Computed values

Task: estimate the TASK on r2SCAN+rVV10 geometries result for a short-circuited MoN(0001)/Al0.86B0.14N(0001)/MoN(0001) capacitor with a wurtzite film and Mo-terminated electrodes (8 cation planes thick, ordered alloy with zigzag chains of the rarer cation, NiAs-type MoN strained to fit the film, single domain) (remark: not checked against measurements; the electrode is strained by up to 6.4%; an interface reacted).
Answer: internal electric field along the film normal (positive along the polarization) 1.1 MV/cm

Q: What does transition-state theory on r2SCAN+rVV10 give for the ligand transfer F* + SnCl4 → Cl* + SnFCl3, which hands Cl to a top Al atom (originally bonded to 3 O and 3 F) on fluorinated α-Al2O3(0001), with 15.3 F per nm² (1.37 nm² cell) (remark: this method missed its lab check on barriers; a lower path may exist; a surface atom is also pulled from its site; the products lie above the transition state)?
A: The log10 of the reaction rate per free site (s⁻¹) from the gas at 1 Torr and 150 °C is -26.9, the log10 of the reaction rate per free site (s⁻¹) from the gas at 1 Torr and 250 °C is -21.4, the log10 of the reaction rate per free site (s⁻¹) from the gas at 1 Torr and 350 °C is -17.6, the log10 of the rate constant (s⁻¹) from the adsorbed state at 150 °C is -19.2, the log10 of the rate constant (s⁻¹) from the adsorbed state at 250 °C is -13.0 and the log10 of the rate constant (s⁻¹) from the adsorbed state at 350 °C is -8.9.

Q: What does r2SCAN+rVV10//rev-vdW-DF2 give for the decomposition of chemisorbed or physisorbed C2H4 to surface-bound CH2CH and H on Hf/N-terminated HfN(100) (remark: not checked against measurements)?
A: The energy change of the surface reaction, each species adsorbed on its own is 0.28 eV.

Q: What does transition-state theory on rev-vdW-DF2//r2SCAN+rVV10 give for the etch step (*Ge)2(*GeBr)GeBr + HF(g) → (*Ge)2GeBrF + *GeHBr (HF breaking the Ge-Ge dimer bond) on Ge(100)-(2×1), with one Br on each dimer atom (1.28 nm² cell) (remark: r2SCAN+rVV10 missed its lab check on barriers)?
A: The log10 of the reaction rate per free site in s⁻¹ from the gas phase at 1 Torr and 25 °C is -20.7, the log10 of the reaction rate per free site in s⁻¹ from the gas phase at 1 Torr and 250 °C is -10.6, the log10 of the reaction rate per free site in s⁻¹ from the gas phase at 1 Torr and 600 °C is -5.1, the log10 of the rate constant in s⁻¹ for reaction from the adsorbed state at 25 °C is -14.2 and the log10 of the rate constant in s⁻¹ for reaction from the adsorbed state at 250 °C is -2.7.

Q: What does HSE06 give for oxygen vacancy (V_O) in the vicinity of the HfO2/GaAs(110) interface (0.8 Å into the amorphous HfO2 from interface 1, the upper (110) face of GaAs against HfO2, at a site bonded to 1 Ga + 2 Hf, Fermi level at the VBM of GaAs, against O2 molecules) (remark: one site in one model; a lower structure may be missing; not checked against measurements)?
A: The E_f (q = +2) is 5.47 eV.

Q: What does binary-encounter-Bethe (BEB) theory on Hartree-Fock orbitals with an ωB97M-V threshold give for gaseous SnCl2(py) (name: dichloro(pyridine)tin) (remark: this method missed its lab check)?
A: The total electron-impact ionization cross section at the peak is 21.8 Å².

Task: estimate the binary-encounter-Bethe (BEB) theory on G0W0 levels//ωB97X-D3(BJ) result for gaseous CoClBr2 (name: dibromochlorocobalt) (remark: not checked against measurements).
Answer: total electron-impact ionization cross section at the peak 14.3 Å² and peak position of the electron-impact ionization cross section 72 eV

Task: estimate the HSE06 result for interstitial H near the interface of nitrided SiO2 on Si0.75Ge0.25(110) strained to Si (0.5 Å into the amorphous SiO2 from interface 1, bonded to 1 N at charge +1, bonded to 1 Si at charge -1) (remark: one site in one model; one charge is only metastable; this method missed its lab check; includes rebonding).
Answer: mass-weighted displacement ΔQ between charge states +1 and -1 5.5 amu^½ Å

Q: What does LAK on r2SCAN geometries give for a 3C-SiC crystal (F-43m) with 1.5×10²¹ sulfur atoms per cubic centimeter incorporated on 3.12% of its silicon sites (periodic array of neutral dopants, at the undoped r2SCAN lattice, site symmetry 3m, no spin-orbit coupling) (remark: not checked against measurements)?
A: The energy shift of the top of the valence band on doping, with the cores of the host atoms lined up is -0.002 eV, the remaining spectral weight at the top of the valence band is 91 % and the sulfur character of the valence band edge is 2.7 %.

Task: estimate the RPBE//rev-vdW-DF2 result for Al(CH3)3 on Rh(211) precovered with C5HF6O2 (hfac) at 1.7 per nm² (1.78 nm² cell, hfac: hexafluoroacetylacetonate) (remark: the same calculation in rev-vdW-DF2 missed its lab check on clean surfaces; the layer rearranges into a higher form than its reference, and a lower one may exist; an adsorbed state may be short-lived; it may split as it lands; the layer has a lower arrangement that the search missed; the search may have missed a lower arrangement of the layer).
Answer: E_ads (negative if bound) 0.49 eV

Task: estimate the r²SCAN result for an O atom (bonded to 1 Ga and 2 Zn; to 1 In, 1 Ga and 2 Zn without the defect; 3.49 Å from the defect) at interstitial H (charge -1; as a hydroxyl; nearest metals Zn at 2.3 Å, Zn at 2.4 Å, Ga at 2.6 Å, Zn at 2.6 Å and In at 3.0 Å) in amorphous In-Ga-Zn-O (In:Ga:Zn = 1:3:6) (remark: not checked against measurements; a learned potential made the glass; metals trap two of the electrons, and in HSE06 such forms are almost never as stable as charge +1; includes a lasting rearrangement of the glass; without the cell's charged background, about 0.2 eV higher per unit of positive charge; with the core hole its sign may differ).
Answer: ΔEB(O 1s, initial state) with respect to the pristine-film O average -0.12 eV and defect-induced initial-state shift in the O 1s binding energy of the same atom -0.53 eV

Task: estimate the harmonic transition-state theory on RPBE//rev-vdW-DF2 result for the reaction Ru(cymene)(chd)* → Ru(cyclo[C(CH(CH2)(CH3))CHCHC(CH3)CHCH])(chd)* + H* on Ru(10-15) precovered with 5.9 NH per nm² (1.69 nm² cell, chd: 1,3-cyclohexadiene, cymene: p-cymene) (remark: the layer rearranges into a higher form than its reference, and a lower one may exist; an adsorbate's ring lies on the surface, and has nearly left its metal; an adsorbed state may be short-lived; the search may have missed a lower arrangement of the layer; a lower path, on which other bonds change too, may exist; may be too fast, as any rise to the separated fragments isn't counted; the reactant is unbound in this method, so this means little).
Answer: log10 of the rate constant of the forward reaction in s⁻¹ at 200 °C 1.1, log10 of the rate constant of the forward reaction in s⁻¹ at 300 °C 3.1 and log10 of the rate constant of the forward reaction in s⁻¹ at 400 °C 4.4

Task: estimate the harmonic transition-state theory on optB88-vdW//rev-vdW-DF2 result for the surface step AlH(CH3)2(ads) → AlH(CH3)(ads) + CH3(ads) on Al/Ni-terminated NiAl(110) with a preadsorbed iPr-amd coverage of 1.2 nm⁻² (1.64 nm² cell, iPr-amd: N,N'-diisopropylacetamidinate) (remark: the same calculation in rev-vdW-DF2 missed its lab check on clean surfaces' barriers).
Answer: log10 of the rate constant of the forward reaction in s⁻¹ at 200 °C 6.7, log10 of the rate constant of the forward reaction in s⁻¹ at 300 °C 7.6, log10 of the rate constant of the forward reaction in s⁻¹ at 400 °C 8.3, log10 of the reverse rate constant in s⁻¹ at 300 °C, per site at unit coverages 11.3 and common logarithm of the reaction probability per surface collision from the gas phase at 300 °C, layer blocking not included 0.0

Q: What does PBEsol on HSE06 geometries give for Ru substituting for Zr (Ru(Zr)) in monoclinic zirconia (charge -3, spin 1/2, about C1 symmetry, nucleus: Zr with 7 O at 2.12 to 2.30 Å and 1 Ru at 2.68 Å, 2.68 Å from the atom with the most spin) (remark: this charge is never the stable one)?
A: The Voronoi atomic spin population ρ is -0.023 electrons.

Q: What does r2SCAN+rVV10//rev-vdW-DF2 give for H atom transfer from adsorbed AlH2F to the Al-terminated Ni2Al3(10-11) surface, leaving AlHF* (remark: this method puts whole depositions too far uphill)?
A: The energy change of the surface reaction, each species adsorbed on its own is 0.09 eV.

Task: estimate the PBEsol on HSE06 geometries result for B on Al's site next to interstitial N in wurtzite AlN [P63mc] (charge 0, spin 1/2, about Cs symmetry, nucleus: N with 1 B at 1.64 Å and 3 Al at 1.91 to 1.95 Å, 2.59 Å from the atom with the most spin, mean of 2 alike).
Answer: isotropic part of the nitrogen-14 hyperfine tensor 6.52 MHz, dipolar hyperfine coupling T of ¹⁴N (A∥ = A_iso + 2T) 1.49 MHz, e²Qq/h (¹⁴N) 1.38 MHz and Voronoi atomic spin population ρ 0.028 electrons

Q: What does rev-vdW-DF2 give for the reaction CH3CH* → CH3C* + H* on Al/Cu-terminated η2-CuAl(001) (axes b < c < a) (remark: this method missed its lab check)?
A: The intrinsic activation energy of the surface step, from the adsorbed reactant is 1.66 eV.

Q: What does rev-vdW-DF2 give for SiH3CH3(ads) → CH3(ads) + SiH3(ads) on NbSi2(10-12) (Si termination, Cl precoverage 9.1 nm⁻²) (1.53 nm² cell) (remark: this method missed its lab check on clean surfaces' barriers; the layer has a lower arrangement that the search missed; the surface itself rearranges; the layer rearranges into a lower form than its reference; the search may have missed a lower arrangement of the layer; may include a further rebuilding of the surface; the clean surface was searched harder than the layer; only an estimate, as no saddle converged; it binds differently on the clean surface)?
A: The transition-state energy relative to that on the clean surface, both referenced to the gas phase is 0.69 eV.

Q: What does PBE0-D3(BJ)//ωB97X-D3(BJ) give for the product complex for the gas-phase abstraction reaction Nb(CH3O)5 + NH2 → Nb(CH3O)4(HCHO) + NH3 (doublet) (remark: not checked against measurements)?
A: The enthalpy relative to the separated reactants at 298 K is -124.5 kJ mol⁻¹.

Q: What does r2SCAN+rVV10 give for monoclinic P21/c Hf0.5Zr0.5O2 with 6.25% cation-site Ag doping and 4.69% of O sites vacant for charge compensation (stress-free, one quasi-random Hf15Zr15Ag2O61 cell)?
A: The lattice parameter β of the monoclinic cell is 99.2 ° and the unit-cell volume per cation site is 34.81 Å³.

Task: estimate the ωB97M-V/SMD//B3LYP-D4 result for aqueous H2O attack, assisted by H3PO4, on the Si-O bond of the Si(OH)3-OSi(CH3)3 cluster (silylated oxide or low-k film model) (3 further explicit waters, etchant at 1 mol/L, associative path) (remark: this method missed its lab check; in ωB97M-V/SMD it lies below a neighboring minimum, so is no barrier from that side).
Answer: G_rel of the 3rd TS (Si-O bond-breaking step, T = 25 °C, zero at isolated reactants) 80.0 kJ mol⁻¹

Q: What does r2SCAN molecular dynamics give for the recoil ejection of AlO from the surface of initially bare Al(111), then modified (added O: 3.6 per nm²) (kick along the outward normal to the group AlO as a whole with ligands that it shared with its neighbours, which has 6 Al-Al, 1 Al-O and 2 O-Al bonds to the surface and whose Al lies 0.61 Å below the highest atom, 0.83 nm² cell at 0 K, one trajectory after a recoil of 12.33 eV)?
A: The atomic-sphere magnetic moment of the AlO group at t = 7.28 fs is 0.00 μ_B, the atomic-sphere magnetic moment of the AlO group at t = 14.6 fs is 0.00 μ_B, the atomic-sphere magnetic moment of the AlO group at t = 22.01 fs is 0.00 μ_B, the atomic-sphere magnetic moment of the AlO group at t = 31.16 fs is 0.12 μ_B, the atomic-sphere magnetic moment of the AlO group at t = 40.97 fs is 0.00 μ_B and the atomic-sphere magnetic moment of the AlO group at t = 51.33 fs is 0.00 μ_B.

Q: What does HSE06 on r2SCAN geometries give for an O atom (neighbours In at 2.04 Å (which has 6 O), In at 2.10 Å (5 O), In at 2.10 Å (6 O); 2.81 Å from the defect) at an O vacancy holding one H (charge +1; as H on metal; the missing O was bonded to 2 In, 1 Ga and 1 Zn; nearest metals Ga at 1.7 Å, In at 2.2 Å, In at 2.3 Å, Zn at 2.7 Å and Ga at 3.2 Å) in amorphous In-Ga-Zn oxide (In:Ga:Zn = 3:1:1) (remark: such values missed their lab check; a learned potential made the glass; includes a lasting rearrangement of the glass)?
A: The ¹⁷O C_Q is 4.77 MHz and the asymmetry parameter η of the electric field gradient tensor is 0.72.

Task: estimate the HSE06-D3(BJ)//r2SCAN+rVV10 with a CCSD(T) cluster correction result for the etch step (*O)3SiCl + HCl(g) + H2O(g) → (*O)2SiCl2 + *OH + H2O(g) (HCl breaking the Si-O back bond, with H2O as the proton's relay) on Cl-terminated α-cristobalite SiO2(101) (4.9 Cl nm⁻²) (1.63 nm² cell) (remark: not checked against measurements).
Answer: combined adsorption energy E_ads of both molecules in the pre-reaction complex (negative if favourable) -0.54 eV, reaction energy ΔEr (free reactants → free products) 1.40 eV and energy change on forming the adsorbed products from the separated reactants 1.03 eV